compound; space group; measured; functional; result
VOCl; Pmmn; ordered moment 1.48 μB (orthorhombic, for V, 4 K); r2SCAN+U+rVV10; "maximum local moment m_max 1.51 μ_B; μ_0M_s 0.00 T; energetic preference for ferromagnetism over the lowest-lying alternative ordering -13 meV per magnetic atom"
LiBrF6; Fm-3m; -; r2SCAN; ΔHf -1.5 eV/atom
CrNb2O6; Cmmm; -; r2SCAN+U; mean atomic volume 13 Å^3/atom
Zr5CuAs3; P63/mcm; -; PBE; "D_calc 7.46 g cm⁻³; ΔE vs. competing phases 45 meV/atom; crystal binding energy relative to isolated atoms 5.70 eV/atom; total DOS at the Fermi energy 0.52 per eV per atom"